monoclinic PuTl<sub>3</sub>K<sub>2</sub>O<sub>6</sub> (C2/m, monoclinic) / r²SCAN / electron density of states mass: 2.9 m_e / effective density of conduction states at 300 K: 1.3e+20 per cm³ / distance to the next conduction band of its spin: 0.04 eV / hole mass: 1.1 m_e / hole density of states mass: 1.1 m_e / effective density of valence states at 300 K: 3.1e+19 per cm³